{"formula": "C-type Y₂O₃", "case": "Auᵢ, at the energy minimum of the migration path", "xc": "hybrid DFT (HSE06)", "remark": "not checked against measurements", "defect relaxation volume in charge state +1 at EF = E_VBM [Å^3]": 15.9, "relaxation volume at charge +1, Fermi level at the bottom of the conduction band [Å^3]": 20.5}
{"formula": "freestanding HfO₂ membrane with (101) faces and 8 cation layers, derived from the polar oIII polymorph (Pca2_1)", "case": "polar axis: c, biaxial strain: -1.5%, adsorbates: none", "xc": "r2SCAN+rVV10", "remark": "not checked against measurements; it may have no barrier to the lower form; only metastable", "out-of-plane distance between metal-ion layers 7 and 8, numbered from the positively poled face [Å]": 1.656}
{"formula": "Ag_i in amorphous Zn₂SiO₄", "case": "net charge +1, mean of the cells", "xc": "DFT (r2SCAN)", "remark": "a learned potential made the glass", "Ag Bader charge, transition-state configuration of migration [e]": 0.65, "total magnetisation at the diffusion saddle point [μ_B]": 0.0, "minimum Ag–neighbour separation at the saddle point of the migration path [Å]": 2.33, "glass strain energy at the top of the migration barrier [eV]": 1.46}
{"formula": "MoF5 adsorbed on Si-terminated tetragonal MoSi2(112) precovered with 6.5 Cl per nm²", "case": "1.24 nm² cell", "xc": "r2SCAN+rVV10//rev-vdW-DF2", "remark": "the same calculation in rev-vdW-DF2 missed its lab check on clean surfaces; the surface itself rearranges; the layer rearranges into a higher form than its reference, and a lower one may exist; may include a further rebuilding of the surface; it binds differently on the clean surface", "ΔE_ads relative to the clean surface (positive = weaker adsorption) [eV]": 1.78}
{"formula": "(111) surface of silicon with every outermost atom terminated by a single chlorine atom", "case": "etch step (*Si)3SiCl + H2O(g) → (*Si)2SiCl(OH) + *SiH (H2O breaking the Si-Si back bond), cell area 1.15 nm²", "xc": "transition-state theory on HSE06-D3(BJ)//r2SCAN+rVV10 with a CCSD(T) cluster correction", "remark": "r2SCAN+rVV10 missed its lab check on barriers", "base-10 logarithm of the reaction rate in s⁻¹ per unoccupied site, starting from the gaseous reactant at 1 Torr and 25 °C": -37.4, "base-10 logarithm of the reaction rate in s⁻¹ per unoccupied site, starting from the gaseous reactant at 1 Torr and 250 °C": -20.4, "base-10 logarithm of the reaction rate in s⁻¹ per unoccupied site, starting from the gaseous reactant at 1 Torr and 600 °C": -11.2}
{"formula": "Cl loss from NbCl₅* to give NbCl₄* and Cl* on the Si-terminated (101̄2) facet of NbSi₂ already carrying 13.7 Si adatoms per nm²", "case": "supercell area of 1.53 nm²", "xc": "RPBE//rev-vdW-DF2", "remark": "a ligand has nearly left the adsorbed molecule; the layer has a lower arrangement that the search missed; the surface itself rearranges", "activation energy from the adsorbed reactant [eV]": 0.12}
{"formula": "Ge(100)-2×1 with the dangling bond of every dimer atom saturated by one H", "case": "etch step (*Ge)2(*GeH)Ge(OH) + HF(g) → (*Ge)(*GeH)GeF(OH) + *GeH (HF breaking the Ge-Ge back bond), cell area 1.28 nm²", "xc": "rev-vdW-DF2//r2SCAN+rVV10", "remark": "not checked against measurements", "reactant adsorption energy (negative if bound) [eV]": -0.63, "product energy relative to the separated reactants [eV]": 0.10}
{"formula": "Si–N bond-breaking reaction between HF and Si(NH₂)₂(OH)-NHSiH₃ (silicon nitride in the cluster approximation) under aqueous conditions", "case": "no further explicit waters, etchant at 1 mol/L, associative path", "xc": "PBE0-D3(BJ)/SMD//B3LYP-D4", "remark": "this method missed its lab check; the change with temperature is unreliable; probably overstates the barrier, as another protonated group would leave first; ωB97M-V's Si-N barriers are far below those from measured etch rates", "decadic logarithm of the Eyring–Polanyi rate per bond in s⁻¹ at 80 °C with etchant at 1 mol dm⁻³": -2.9}
{"formula": "amorphous In-Ga-Zn-O (In:Ga:Zn = 10:1:1)", "case": "O atom (bonded to 3 In and 1 Zn; 3.98 Å from the defect) at an O vacancy (charge +2; the missing O was bonded to 4 In; nearest metals In at 2.1 Å, In at 2.2 Å, In at 2.5 Å, In at 2.7 Å and In at 3.0 Å)", "xc": "LAK on r2SCAN geometries", "remark": "such values missed their lab check; a learned potential made the glass; includes a lasting rearrangement of the glass", "¹⁷O quadrupole coupling constant (C_Q) [MHz]": 1.92}
{"formula": "Ni(111) + 1.2 Br nm⁻² (terrace)", "case": "etch step *Ni + *Br → NiBr(g) (the Ni is an adatom, and takes Br from the terrace), 0.83 nm² supercell", "xc": "r2SCAN+rVV10", "remark": "not checked against measurements", "reaction energy to the adsorbed products, before desorption [eV]": -0.01}
{"formula": "polar Pca2₁ Hf₀.₅Zr₀.₅O₂ containing Be on 3.12% of cation sites together with compensating O-site vacancies on 1.56% of O sites", "case": "(111) thin film, 0% epitaxial strain, one Zr₁₆Hf₁₅BeO₆₃ SQS supercell, lowest unconstrained path found for ferroelectric switching of 32 f.u.", "xc": "DFT (LDA)", "remark": "not checked against measurements", "polarisation switching barrier [meV per formula unit]": 25.6}
{"formula": "In-Zn-O in the amorphous phase (In:Zn at. ratio 5:1)", "case": "O atom (bonded to 3 In and 1 Zn; 2.92 Å from the defect) at an O vacancy with one H 2.8 Å away (charge -1; as H on metal; the missing O was bonded to 2 In and 1 Zn; the metals nearest to the vacant site are In at 1.8 Å, Zn at 1.9 Å, In at 2.5 Å, Zn at 2.7 Å and In at 3.6 Å)", "xc": "LAK on r2SCAN geometries", "remark": "such values missed their lab check; a learned potential made the glass; it may ionize in a larger cell; metals trap two of the electrons, and in HSE06 such forms are almost never as stable as charge +1", "¹⁷O quadrupole coupling constant (C_Q) [MHz]": -2.47}
{"formula": "W(CH₃)₆(a) → W(CH₂)(CH₃)₅(a) + H(a) on Si-terminated t-WSi₂(112) predosed to a coverage of 4.8 I atoms/nm²", "case": "supercell area of 1.24 nm²", "xc": "r2SCAN+rVV10//rev-vdW-DF2", "remark": "the same calculation in rev-vdW-DF2 missed its lab check on clean surfaces' barriers; the surface itself rearranges; the layer rearranges into a higher form than its reference, and a lower one may exist; a lower path, on which other bonds change too, may exist; only an estimate, as no saddle converged", "activation energy from the adsorbed reactant [eV]": 2.51, "transition-state energy relative to the gas-phase reactant [eV]": 2.08}
{"formula": "α-cristobalite SiO₂(101) slab with single (Q3) silanols at a coverage of 4.9 nm⁻²", "case": "Sb atom (in C6H18Cl2GeSbSi2; bonded to Ge and 2 Si) of the adsorbed product of the step O-GeCl3* + Sb(SiMe3)3 → O-GeCl2(Sb(SiMe3)2)* + SiMe3Cl (earlier: GeCl4 binds at O-H and loses Cl as HCl), adsorbate coverage of 0.61 per nm²", "xc": "HSE06 ΔSCF on r2SCAN+rVV10 geometries", "remark": "not checked against measurements; the product may have lower forms; less sure, as electrons probably drifted into a level that the hole pulls down", "core-level Sb 3d5/2 binding-energy shift (relative to Sb bonded to 3 Si in gaseous Sb(SiMe3)3) [eV]": 0.96}
{"formula": "Ta at the coincidence heterointerface of Ir(111) on Si-terminated 3C-SiC(111)", "case": "site of lowest segregation energy, one solute atom per 0.77 nm², near-coincidence match of 4:3 surface cells, in-plane rotation 30°, misfit accommodated by straining SiC 1.9% and 1.9%", "xc": "DFT (r2SCAN)", "remark": "an idealized interface, with no sites tried inside the SiC", "minimum Ta-C distance from the solute [Å]": 2.54, "minimum Ta-Ir distance from the solute [Å]": 2.67, "minimum Ta-Si distance from the solute [Å]": 2.88, "Bader charge of the Ta solute [e]": 1.75, "local magnetic moment of the Ta solute from Hirshfeld analysis [μ_B]": 0.00, "atomic volume of the Ta solute (Voronoi) [Å^3]": 14.8}
{"formula": "single niobium adatom on the (111) surface of TiN with a full monolayer of oxygen where the next nitrogen layer would be", "case": "not reacted with the substrate", "xc": "r2SCAN+rVV10", "remark": "this method missed its lab check; an idealized termination", "single-atom adsorption strength relative to the gas-phase atom (higher = more strongly bound) [eV]": 4.95}